Computed values

Compound	System	Method	Remark	Shift in the O K-edge absorption threshold with respect to the same atom without the defect [eV]	Defect-induced shift of the same atom's O K-edge absorption centroid [eV]
amorphous multicomponent oxide with In, Ga and Zn cations in a mole ratio of 1:1:4	O atom (neighbours Zn at 1.94 Å (which has 4 O), Zn at 2.02 Å (4 O), Zn at 2.13 Å (3 O), In at 2.15 Å (5 O); 2.59 Å from the defect) at an O vacancy (charge 0; the missing O was bonded to 1 In and 3 Zn; nearest metals Zn at 1.5 Å, Zn at 1.6 Å, Zn at 1.6 Å, In at 2.4 Å and Zn at 3.6 Å)	r2SCAN with a full core hole	such values missed their lab check; a learned potential made the glass	-0.35	-0.04
amorphous In-Ga-O with In:Ga = 1:1	O atom (neighbours Ga at 2.01 Å (which has 5 O), In at 2.16 Å (5 O), In at 2.24 Å (4 O), In at 2.34 Å (6 O); 2.62 Å from the defect) at an O vacancy (charge +2; the missing O was bonded to 2 In and 1 Ga; nearest metals In at 2.3 Å, In at 2.4 Å, Ga at 3.3 Å, In at 3.4 Å and In at 3.6 Å)	r2SCAN with a full core hole	such values missed their lab check; a learned potential made the glass	-0.48	-0.21
amorphous In-Zn oxide (In:Zn = 1:2)	O atom (of a hydroxyl; neighbours Zn at 1.95 Å (which has 4 O), Zn at 1.97 Å (4 O), Zn at 2.03 Å (4 O); H at 1.028 Å; 1.03 Å from the defect) at interstitial H (charge +1; as a hydroxyl; nearest metals Zn at 2.3 Å, Zn at 2.4 Å, Zn at 2.6 Å, Zn at 2.6 Å and Zn at 2.6 Å)	LAK with a full core hole on r2SCAN geometries	such values missed their lab check; a learned potential made the glass	2.22	1.29
amorphous multicomponent oxide with In, Ga and Zn cations in a mole ratio of 2:1:2	O atom (neighbours Ga at 1.91 Å (which has 3 O), Ga at 1.98 Å (5 O), Zn at 2.03 Å (4 O), In at 2.29 Å (6 O); 2.97 Å from the defect) at an O vacancy (charge 0; the missing O was bonded to 1 In, 1 Ga and 1 Zn; nearest metals Ga at 1.6 Å, In at 1.6 Å, Zn at 2.0 Å, In at 3.3 Å and Zn at 3.4 Å)	LAK with a full core hole on r2SCAN geometries	such values missed their lab check; a learned potential made the glass	-0.82	0.08
Ga2O3 in the amorphous phase	O atom (neighbours Ga at 1.86 Å (which has 4 O), Ga at 1.87 Å (4 O), Ga at 1.92 Å (4 O); 2.36 Å from the defect) at an O vacancy (charge 0; the missing O was bonded to 3 Ga; nearest metals Ga at 1.6 Å, Ga at 1.8 Å, Ga at 2.1 Å, Ga at 3.1 Å and Ga at 3.3 Å)	LAK with a full core hole on r2SCAN geometries	such values missed their lab check; a learned potential made the glass	-0.29	-0.09
amorphous Ga-Zn-O with Ga:Zn = 1:5	O atom (neighbours Zn at 1.89 Å (which has 4 O), Ga at 1.90 Å (5 O), Zn at 1.94 Å (4 O); 3.5 Å from the defect) at an O vacancy (charge 0; the missing O was bonded to 1 Ga and 3 Zn; nearest metals Zn at 1.6 Å, Ga at 1.6 Å, Zn at 2.4 Å, Zn at 2.4 Å and Ga at 3.2 Å)	r2SCAN with a full core hole	such values missed their lab check; a learned potential made the glass	-0.32	0.29
amorphous In-Zn oxide (In:Zn = 1:3)	O atom (neighbours Zn at 1.94 Å (which has 3 O), Zn at 2.01 Å (4 O), Zn at 2.02 Å (4 O), Zn at 2.15 Å (4 O); 1.52 Å from the defect) at an O vacancy (charge +2; the missing O was bonded to 4 Zn; nearest metals Zn at 1.8 Å, Zn at 1.9 Å, Zn at 2.0 Å, Zn at 2.1 Å and Zn at 3.0 Å)	r2SCAN with a full core hole	such values missed their lab check; a learned potential made the glass	-0.14	-0.31
amorphous multicomponent oxide with In, Ga and Zn cations in a mole ratio of 2:1:1	O atom (of a hydroxyl; neighbours Ga at 1.98 Å (which has 5 O), In at 2.32 Å (5 O), In at 2.34 Å (5 O); H at 0.986 Å; 0.99 Å from the defect) at interstitial H (charge +1; as a hydroxyl; nearest metals Ga at 2.4 Å, In at 2.7 Å, In at 2.8 Å, Ga at 2.9 Å and Zn at 3.0 Å)	r2SCAN with half a core hole	such values missed their lab check; a learned potential made the glass	1.71	1.21
amorphous multicomponent oxide with In, Ga and Zn cations in a mole ratio of 3:2:1	O atom (neighbours Ga at 1.84 Å (which has 4 O), Zn at 1.96 Å (4 O), In at 2.04 Å (4 O); 2.72 Å from the defect) at an O vacancy (charge +2; the missing O was bonded to 2 In and 1 Zn; nearest metals In at 2.3 Å, In at 2.6 Å, Zn at 2.8 Å, Ga at 2.9 Å and Ga at 3.4 Å)	LAK with a full core hole on r2SCAN geometries	such values missed their lab check; a learned potential made the glass	-0.62	-0.22
amorphous Ga-Zn oxide (Ga:Zn = 1:1)	O atom (neighbours Ga at 1.82 Å (which has 3 O), Ga at 1.89 Å (4 O), Zn at 1.93 Å (3 O); 2.92 Å from the defect) at an O vacancy (charge +2; the missing O was bonded to 2 Ga and 2 Zn; nearest metals Ga at 2.5 Å, Zn at 2.6 Å, Zn at 3.0 Å, Ga at 3.1 Å and Zn at 3.1 Å)	r2SCAN with half a core hole	such values missed their lab check; a learned potential made the glass	-0.14	-0.08
amorphous multicomponent oxide with In, Ga and Zn cations in a mole ratio of 10:1:1	O atom (neighbours In at 2.07 Å (which has 5 O), In at 2.08 Å (5 O), In at 2.17 Å (6 O); 2.62 Å from the defect) at an O vacancy (charge 0; the missing O was bonded to 3 In and 1 Zn; nearest metals In at 2.1 Å, In at 2.1 Å, Zn at 2.6 Å, In at 2.9 Å and Zn at 3.7 Å)	r2SCAN with half a core hole	such values missed their lab check; a learned potential made the glass	-0.61	-0.11